We ran ωB97M-V//ωB97X-D3(BJ) on gaseous WO2I⁺ (cation of: iododioxotungsten) and found that its ground state multiplicity M is 1.
We ran ωB97M-V//ωB97X-D3(BJ) on gaseous MnH⁺ (cation of: manganese monohydride) and found that its ground state multiplicity M is 6.